First-principles data

| Formula | Space group | System | Functional | Calculated E<sub>g</sub>^dir [eV] |
|---|---|---|---|---|
| rhombohedral CaIn<sub>2</sub>BaCl<sub>6</sub> | No. 146 | on the lattice of CaIn2PbCl6 | DFT-LDA | 3.566 |